1. gas-phase ion-pair formation e⁻ + Hf(NH2)(NMe2) → Hf(NMe2)⁺ + NH2⁻ + e⁻: B2GP-PLYP-D3(BJ)//ωB97X-D3(BJ) (remark: not checked against measurements) 0 K thermochemical threshold energy 9.62 eV
2. rhombohedral LaAlO3 (space group R-3c), interstitial Na, in the lowest form on its migration path: r2SCAN (remark: rough, as the host's stress is far from linear; not checked against measurements) min eig(P_ij), elastic dipole tensor, q = +1, E_F − E_VBM = 0 (positive for expansion) 13.7 eV, P_2 (principal elastic dipole components ordered P_1 ≤ P_2 ≤ P_3, positive = expansive), q = +1, E_F = E_VBM 16.7 eV, P_max(q = +1, E_F = E_VBM), largest eigenvalue of the elastic dipole tensor (positive = expansion) 29.0 eV
3. amorphous ternary oxide containing indium and zinc in a mole ratio of 1 to 3, O atom (bonded to 4 Zn; 3.26 Å from the defect) (the higher in shift of 2 such) at an O vacancy holding one H (charge -1; as H on metal; the missing O was bonded to 1 In and 3 Zn; nearest metals Zn at 1.5 Å, Zn at 2.0 Å, Zn at 2.1 Å, In at 2.1 Å and In at 3.5 Å): r2SCAN (remark: not checked against measurements; a learned potential made the glass; it may ionize in a larger cell; metals trap two of the electrons, and in HSE06 such forms are almost never as stable as charge +1; without the cell's charged background, about 0.2 eV higher per unit of positive charge; with the core hole its sign may differ) initial-state oxygen 1s core-electron binding energy minus its mean value in the film without defects 0.43 eV, ΔE_B(O 1s, initial state) with respect to the same site in the defect-free cell -0.06 eV
4. isolated system of one neutral copper atom and one neutral barium atom, lowest electronic state found, classical scattering, repulsive part of the potential, vs. center-of-mass energy: scalar-relativistic LDA (remark: not checked against measurements) momentum-transfer cross section at 100 eV 4.32 Å², momentum-transfer cross section at 300 eV 2.78 Å², momentum-transfer cross section at 1000 eV 1.59 Å², momentum-transfer cross section at 3000 eV 0.843 Å²
5. ClF3 adsorbed on hydroxylated monoclinic ZrO2(-111) with 4.5 × 10¹⁴ bridging OH per cm², coverage 0.75 per nm², reacted: split into FCl (on O) and 2 × F (on Zr), 2 Cl-F bonds opened: HSE06-D3//r2SCAN+rVV10 (remark: not checked against measurements; other products may be lower) reaction energy for chemisorption from the gas, with reaction at the surface (negative = exothermic) -2.96 eV
6. iridium (space group No. 225), stretched along [110], otherwise unconstrained: r2SCAN transverse strain along [001] at 1% tensile strain -0.4 %, transverse strain along [001] at 2.5% tensile strain -0.9 %, transverse strain along [001] at 5% tensile strain -1.7 %, transverse strain along [001] at 7.5% tensile strain -2.7 %
7. reduced-density amorphous InGaZnO4 (ρ = 5.53 g cm⁻³), O atom (bonded to 1 In and 2 Ga at 1.86 to 2.13 Å), quenched structure 4, no defects: r2SCAN with semicore states (remark: such values missed their lab check; a learned potential made the glass) oxygen-17 quadrupolar coupling C_Q 6.37 MHz
8. reaction WBr5* + Si* → WBr4* + SiBr* on the W(110) surface: rev-vdW-DF2 (remark: this method puts whole depositions too far uphill) energy of reaction with all species adsorbed separately -0.26 eV
9. dissociation of adsorbed SiCl3 into SiCl2* and Cl* on Si-terminated t-MoSi2(112) (tetragonal): RPBE//rev-vdW-DF2 (remark: not checked against measurements) energy of reaction with all species adsorbed separately -0.12 eV
10. ordered Hf0.5Zr0.5O2 (space group No. 7), hafnium monovacancy (V_Hf), polar orthorhombic phase, Hf and Zr in alternate (001) planes, charge -1, spin 1/2, about C1 symmetry, nucleus: Zr with 7 O at 2.05 to 2.33 Å, 4.18 Å from the atom with the most spin: r2SCAN on HSE06 geometries (remark: the state is in doubt) ⁹¹Zr quadrupole coupling constant C_Q -25.2 MHz, net unpaired spin inside the atomic Voronoi polyhedron 0.000 electrons
11. clean Ru(0001), reaction C6H13S* + H2O → HexSH + OH* at a full inhibitor layer of hexanethiol (bound by HexSH → C6H13S* + ½ H2; 5.7 per nm²), supercell area of 1.57 nm²: rev-vdW-DF2//r2SCAN+rVV10 (remark: r2SCAN+rVV10 missed its lab check on layers' densities and losses; a higher saddle may lie on the way) activation energy from the adsorbed state 1.32 eV, apparent activation energy relative to the separated reactants 1.10 eV
12. gas-phase dissociative ionization e⁻ + GaH3(NHMe2) → GaH3⁺ (as loosely held pieces) + HNMe2 + 2 e⁻: PBE0-D3(BJ)//ωB97X-D3(BJ) (remark: not checked against measurements) 0 K thermochemical threshold energy 11.14 eV
13. CuAl (space group No. 12), off-center substitutional F at the Al site, Al(4i) site with d_NN = 2.50 Å (to Cu), cell angle β = 125°: r2SCAN (remark: not checked against measurements) formation energy above that of the most favorable F site, at the Cu-rich extreme where the formation energy of a native defect falls to zero 0.58 eV, formation energy above that of the most favorable F site, at the Al-rich extreme where the formation energy of a native defect falls to zero 1.49 eV, E_f − E_f,min for F sites at mid-range chemical potentials 1.04 eV
14. gas-phase dissociation Ti(vinyl)Cl3 → Ti(vinyl)Cl2 + Cl: r2SCAN-D4//ωB97X-D3(BJ) (remark: not checked against measurements) BDE at 0 K 4.26 eV
15. unsupported (001) nanosheet of 5 cation layers taken from the θ polymorph of Al2O3 (C2/m), clean slab, indexed to a 11.8 × 2.9 × 5.6 Å bulk cell: r2SCAN+rVV10 (remark: not checked against measurements) mean cation q_Bader (cation layer 1 from the higher-E_vac face) 2.48 e, mean cation q_Bader (cation layer 2 from the higher-E_vac face) 2.50 e, mean cation q_Bader (cation layer 3 from the higher-E_vac face) 2.50 e, mean cation q_Bader (cation layer 4 from the higher-E_vac face) 2.50 e, mean cation q_Bader (cation layer 5 from the higher-E_vac face) 2.48 e
16. clean Si(001)-2×1, reaction NH3(g) → NH2* + H* (dissociative adsorption) at neighbouring atoms of two dimers in one row (bare Ge and bare Ge), 2.36 nm² cell: HSE06-D3(BJ)//r2SCAN+rVV10 (remark: not checked against measurements; a state with two lone dangling bonds may have a lower, spin-polarized form) energy of the product relative to the separated reactants -0.85 eV